{"compound": "Sn4S3Se5", "space_group": "Cm", "system": "-1% biaxial strain in the (100) plane", "method": "DFT (LDA)", "volume [Å³ per atom]": 23.4}
{"compound": "Pt2SnTe6", "space_group": "P-3m1", "system": "-1% uniaxial strain along [1-100]", "method": "PBE+D3(BJ)", "lattice constant a [Å]": 4.062, "lattice constant c [Å]": 16.23, "density [g/cm³]": 9.063, "mean distance to the nearest neighbour [Å]": 2.798, "shortest distance from Sn to its first shell of neighbours [Å]": 2.993, "longest distance from Sn to its first shell of neighbours [Å]": 2.993}
{"compound": "monoclinic RbCsI8", "space_group": "Pc", "method": "DFT (PBEsol)", "computed smallest direct gap [eV]": 1.730}
{"compound": "zinc-blende AlP", "space_group": "F-43m", "system": "-1% biaxial strain in the (110) plane", "method": "PET-OMat-S (machine-learned potential)", "volume [Å³ per atom]": 20.6}
{"compound": "L10 PdZn", "space_group": "P4/mmm", "method": "RPBE", "elastic constant C13 [GPa]": 113.3, "elastic constant C33 [GPa]": 147.9, "elastic constant C44 [GPa]": 70.22, "Poisson's ratio (Hill average)": 0.335, "longitudinal speed of sound in a polycrystal [km/s]": 4.450, "transverse speed of sound in a polycrystal [km/s]": 2.215}
{"compound": "Al6PAs2Sb3", "space_group": "P3m1", "method": "PET-OMat-S (machine-learned potential)", "elastic constant C44 [GPa]": 29.05, "Poisson's ratio (Hill average)": 0.263, "Vickers hardness (empirical estimate) [GPa]": 4.872, "longitudinal speed of sound in a polycrystal [km/s]": 5.185, "transverse speed of sound in a polycrystal [km/s]": 2.942, "elastic Debye temperature [K]": 327.6}
{"compound": "orthorhombic CrMgPBr", "space_group": "Pmm2", "system": "+3% shear, axes [010] and [001]", "method": "DFT (r2SCAN)", "density of states within about 0.2 eV of the Fermi level [states/eV per atom]": 0.381, "mean Fermi velocity [10⁵ m/s]": 2.949, "spin polarisation near the Fermi level [%]": 100, "largest spin moment on one atom [μB]": 3.714}
{"compound": "tetragonal In2PSb", "space_group": "P-4m2", "method": "r2SCAN+rVV10", "formation energy [eV per atom]": -0.22}
{"compound": "cubic BiNbSrNaO6", "space_group": "F-43m", "method": "DFT (r2SCAN)", "density of states within about 0.2 eV of the Fermi level [states/eV per atom]": 0.166}
{"compound": "hexagonal AlTa8ZrC6", "space_group": "P-6m2", "system": "biaxially strained by -1.6% in the (0001) plane", "method": "DFT (PBEsol)", "strain normal to the (0001) plane [%]": 1.079}
{"compound": "orthorhombic W3TaSi8", "space_group": "Immm", "method": "SCAN", "remark": "doubtful: the average over energy may be far from the value at the Fermi level itself, and can even change the other way", "density of states within about 0.4 eV of the Fermi level [states/eV per atom]": 0.221}
{"compound": "Pd3Bi2Se2", "space_group": "C2/m", "method": "DFT (r2SCAN)", "density of states within about 0.4 eV of the Fermi level [states/eV per atom]": 0.305}